{"formula": "ZrO2(-111) (monoclinic, clean surface)", "case": "ordered monolayer of the carboxylic acid C12H24O3 (R-COOH → RCOO* + H*, R = 11-hydroxyundecyl, H* on a surface anion), molecular coverage 4.51 nm⁻², 2 per periodic cell", "xc": "optB88-vdW on rev-vdW-DF2 geometries", "remark": "not checked against measurements", "reaction energy per molecule (from the uncoated surface and the gas, negative if favourable) [eV]": -3.40}
{"formula": "Ga at the Σ13 (431)[-111] STGB in bcc Mo", "case": "solute coverage of one atom per 1.01 nm²", "xc": "RPBE", "remark": "the same calculation in r2SCAN missed its lab check", "segregation energy from a substitutional site in bulk Mo (negative if bound) (most stable site) [eV]": -0.37}
{"formula": "cubic yttria", "sg": "Ia-3", "case": "Ge dopant on an Y site adjacent to an Y monovacancy (Ge(Y)–V(Y)), charge -1, spin 1/2, on the Y site with 6 O at a mean 2.28 Å and the Y site with 6 O at a mean 2.28 Å, about C1 symmetry, nucleus: Y with 6 O at 2.20 to 2.50 Å, 2.22 Å from the atom with the most spin", "xc": "PBEsol on HSE06 geometries", "remark": "this charge is never the stable one; the isotropic part lacks core polarization", "isotropic ⁸⁹Y hyperfine coupling a [MHz]": 7.51, "axial ⁸⁹Y hyperfine coupling b (A∥ = a + 2b) [MHz]": -0.13}
{"formula": "one Ni adatom at the A step of Pt(111), the step with a square microfacet", "xc": "transition-state theory on PBEsol", "remark": "the same calculation in r2SCAN+rVV10 missed its lab check on barriers; a lower route may have been missed", "rate per path of hopping along the step's foot (25 °C) [s⁻¹]": 0.14, "rate per path of hopping along the step's foot (100 °C) [s⁻¹]": 79, "rate per path of hopping along the step's foot (250 °C) [s⁻¹]": 110000, "rate per path of hopping along the step's foot (400 °C) [s⁻¹]": 6.1e+06}
{"formula": "N_O-H complex near the a-Al2O3/a-InGa3Zn2O8 interface", "case": "z = 0.2 Å into amorphous InGa3Zn2O8, with z = 0 at interface 1", "xc": "HSE06", "remark": "one site in one model; a nearby site is lower; a lower state of another sort isn't counted; includes a wider rearrangement of the stack; an unsure charge correction; the passivant doesn't stay bonded at the defect; not checked against measurements", "binding energy (positive if bound) relative to a free H atom (charge +5 before and after) [eV]": 4.36}
{"formula": "fluorinated α-Al2O3(0001), with 15.3 F per nm²", "case": "ligand transfer F* + Al(C2H5)3 → C2H5* + AlF(C2H5)2, which hands C2H5 to a top Al atom (originally bonded to 3 O and 3 F), 1.37 nm² cell", "xc": "ωB97M-V//r²SCAN+rVV10", "remark": "not checked against measurements; a surface atom is also pulled from its site; the product has a lower form", "reaction energy (from the separated reactants to the separated products) [eV]": 2.03, "desorption energy of the gaseous product [eV]": 1.89}
{"formula": "Pd2Si (palladium silicide)", "sg": "P-62m", "case": "bound He–vacancy pair, with the vacancy on the Pd site,, most stable Pd vacancy site, He with 5 Si and 12 Pd neighbors", "xc": "r2SCAN", "Bader charge of He [e]": -0.08, "Bader volume of He [Å³]": 6.1}
{"formula": "Ir(CH2CHCH2)(CO)3(g) + 3 O2(g) = Ir(s) + 3 CO2(g) + 3 CO(g) + (5/2) H2(g)", "xc": "ωB97M(2) with measured sublimation enthalpies", "remark": "the same calculation in ωB97M-V missed its lab check", "reaction enthalpy at 298 K [eV]": -10.80}
{"formula": "BN", "sg": "F-43m, #216", "case": "Cu at the B position, spin magnetic moments of 1 and 0 μB in charge states -1 and -2, respectively", "xc": "DD-r²SCAN", "remark": "such values missed their lab check", "vertical emission energy if radiative (electron capture at charge -1) [eV]": 1.97, "vertical photoionization energy (electron release from charge -2) [eV]": 2.87, "vertical emission energy if radiative (hole capture at charge -2) [eV]": 3.81, "vertical photoionization energy (hole release from charge -1) [eV]": 4.71}
{"formula": "amorphous Ga2O3", "case": "O atom (bonded to 3 Ga; 3.77 Å from the defect) at an O vacancy holding one H (charge +1; as H on metal; the missing O was bonded to 3 Ga; nearest metals Ga at 1.7 Å, Ga at 1.9 Å, Ga at 2.8 Å, Ga at 2.9 Å and Ga at 3.2 Å)", "xc": "LAK on r²SCAN geometries", "remark": "such values missed their lab check; a learned potential made the glass", "quadrupole coupling C_Q of ¹⁷O [MHz]": 4.57}
{"formula": "W (tungsten)", "sg": "Im-3m", "case": "La dissolved", "xc": "PBEsol on r²SCAN geometries", "remark": "the same calculation in r2SCAN missed its lab check on differences between solutes; may not be converged with the cell's size; this route is in doubt", "equilibrium activation energy of diffusion by vacancies, from its most stable site [eV]": 4.72}
{"formula": "zinc-blende gallium(III) arsenide", "case": "C dopant on an As site adjacent to a Se dopant on an As site (C(As)–Se(As)), charge 0, Cs symmetry, local vibrational mode: the highest of 3, mainly a stretch of Ga-C", "xc": "r2SCAN", "harmonic wavenumber [cm-1]": 585, "harmonic wavenumber (64-site cell, one k-point) [cm-1]": 575, "harmonic wavenumber (¹³C in place of ¹²C at the defect's C) [cm-1]": 563}
{"formula": "am-SiO2 with 4.1 F per nm² of surface", "case": "etch step (*O)2SiF2 + Cl(g) → (*O)SiClF2 + *O• (Cl• breaking the Si-O back bond, from the Si side), initial bond lengths at one Si site: Si–F 1.56 and 1.58 Å, Si–O 1.60 and 1.61 Å, cell area 1.45 nm²", "xc": "transition-state theory on HSE06-D3(BJ)//r²SCAN+rVV10 with a ωB97M-V cluster correction", "remark": "r2SCAN+rVV10 missed its lab check on barriers; a lower path may exist; one patch of a glass that a learned potential made; one site of one small amorphous model; semilocal DFT tends to lower or remove radicals' barriers; the surface is metastable, as it has a lower form; without the halogen atom's spin-orbit coupling", "log10 of the rate of crossing the barrier in s⁻¹ (from the gas at 1 Torr, per free site, 25 °C)": -25.1, "log10 of the rate of crossing the barrier in s⁻¹ (from the gas at 1 Torr, per free site, 250 °C)": -12.4, "log10 of the rate of crossing the barrier in s⁻¹ (from the gas at 1 Torr, per free site, 600 °C)": -5.6}
{"formula": "orthorhombic-phase Hf0.5Zr0.5O2 layer contacted on both sides by W(001), with oxygen added at 6.0 atoms nm⁻²", "case": "added F atom (bonded to 2 Zr at 2.09 to 2.10 Å with an angle of 142°; 2.5 Å into the orthorhombic Hf0.5Zr0.5O2 from the electrode's outer plane that the polarization points towards) at interstitial F (2.5 Å into the orthorhombic Hf0.5Zr0.5O2 from the electrode's outer plane that the polarization points towards) in a stack", "xc": "LAK ΔSCF on r²SCAN geometries", "remark": "atoms' shifts narrowly missed their lab check; one small model of the interface; the stack has a lower, rebuilt form; includes a wider rearrangement of the stack; the oxide's binding energies are probably too high", "core-level F 1s binding energy (from the Fermi level, calibrated to one measured line) [eV]": 685.41}
{"formula": "β-Si3N4 (0001) facet functionalized with NH2 at 6.0/nm² and NH at 6.0/nm²", "case": "C atom (in a molecule with no bond to the surface; bonded to 2 H, N and C; one of 4 alike) of intact adsorbed Zr(NEtMe)4, 0.67 nm⁻² coverage", "xc": "PBEsol ΔSCF on r²SCAN+rVV10 geometries", "remark": "its lab check passed, but had no case like this", "core-level C 1s binding energy (from the vacuum level of the adsorbate-free surface, calibrated to one measured line) [eV]": 290.18}
{"formula": "CH3C(CH2)OH on the Al/Cu-terminated η2-CuAl(001) surface, with a the longest and b the shortest cell axis", "xc": "optB88-vdW//rev-vdW-DF2", "remark": "the same calculation in rev-vdW-DF2 missed its lab check", "adsorption energy (negative if bound) [eV]": -1.86, "formation energy (against CH4(g), H2O(g) and H2(g)) [eV]": 1.45}